{"formula": "orthorhombic Y4CdAuZn2", "sg": "#25", "case": "1/1 SL", "xc": "MACE-MPA-0 (machine-learned potential)", "heat of formation [eV/atom]": -0.5}
{"formula": "TaMoRu2Si2", "sg": "Pmm2", "case": "2 + 2 superlattice", "xc": "PET-OMat-S (machine-learned potential)", "heat of formation [eV/atom]": -0.4}
{"formula": "orthorhombic Nb5Mn", "sg": "#65", "xc": "MS2", "remark": "doubtful: it includes the strain energy of another functional's geometry", "heat of formation [eV/atom]": 0.0}
{"formula": "orthorhombic LaAuSbBi", "sg": "#25", "xc": "PBEsol+D3(BJ)", "remark": "doubtful: it includes the strain energy of another functional's geometry", "heat of formation [eV/atom]": -0.8}
{"formula": "tetragonal AlGaSnBi2", "sg": "#123", "case": "2/2 SL", "xc": "DFT (r2SCAN)", "remark": "doubtful: it relaxed to a cell whose proportions differ from the given one's by over 8%", "heat of formation [eV/atom]": 0.2}
{"formula": "orthorhombic YZrNi2Al", "sg": "#44", "xc": "PET-OMat-S (machine-learned potential)", "heat of formation [eV/atom]": -0.5}
{"formula": "BiSeCl", "sg": "P63mc", "xc": "rev-vdW-DF2", "heat of formation [eV/atom]": -0.7}
{"formula": "monoclinic In4HgSeTeS", "sg": "#6", "case": "2/2 SL", "xc": "DFT (r2SCAN)", "heat of formation [eV/atom]": -0.4}